DFT results

When Mg3NiO4 (space group Pm-3m, no. 221) is calculated with r²SCAN+U, the theoretical density is 4.38 g/cm^3 and the energy above the convex hull of competing phases is -5 meV atom⁻¹. We ran vdW-DF-cx on Ga3W2Se7 (space group P-6, no. 174) and found that its theoretical density is 6.68 g/cm^3 and its energy above the convex hull of competing phases is 14 meV atom⁻¹.